First-principles data

BEEF-vdW run on Ag₂Zn₂InGa (space group Pm) finished: DOS within ~0.4 eV of EF = 0.346 states/eV per atom, alloy formation enthalpy from the P3m1 parent compounds AgZnGa and AgZnIn = 4.779 meV per atom
HSE06 run on Nb14WMn (space group P4/mmm), neutral Nb vacancy (site 2 of 5), 32-atom cell, from the pure elements (remark: doubtful: it includes the strain energy of another functional's geometry) finished: E_f = 2.29 eV
HSEsol run on CsLiCdO₂ (space group P1̄), (010) facet, thickness t = 11.2 Å (remark: doubtful: it includes the strain energy of another functional's geometry) finished: surface energy γ = 0.56 J m⁻²
PBEsol run on FePt₂ (space group I4/mmm), (001) facet, thickness t = 11.3 Å finished: magnetic moment = 1.26 Bohr magnetons per atom
OFR2 run on Sr₂In₂Al (space group C2/m) finished: DOS within ~0.2 eV of EF = 0.476 states/eV per atom
mBEEF run on tantalum diboride (space group P3̄m1), Al at the Ta position, 1 of 18 replaced finished: DOS within ~0.4 eV of EF = 0.307 states/eV per atom
vdW-DF3-opt1 run on Nb₂MoZn (space group P4/mmm) finished: DOS within ~0.4 eV of EF = 0.602 states/eV per atom
r2SCAN+rVV10 run on Cu₂GaAlS₂Se₂ (space group C2), Cl at the S position, 12.5% Cl substitution finished: net spin magnetisation per cell = 1 Bohr magnetons, largest on-site spin moment = 0.259 Bohr magnetons
r²SCAN run on Cs₃AgAuI (space group C2/c) finished: mean atomic volume = 54.3 Å3/atom
r²SCAN run on ordered Ba₀.₈₇₅Ca₀.₁₂₅ (space group Fm3̄m), Li at the Ca position, 1 of 4 replaced finished: DOS within ~0.4 eV of EF = 1.660 states/eV per atom
HSE06 run on Bi₂Sb₂Te₃ (space group R3̄m), neutral antisite Te on the Sb sublattice, 28-atom host supercell finished: calculated energy separation between the highest filled and lowest empty states = 0.000 eV
HSE06 run on MgLaNO (space group Pca21), Ga substituting for Mg, 1 in 8 finished: ΔE_sub = 2.07 eV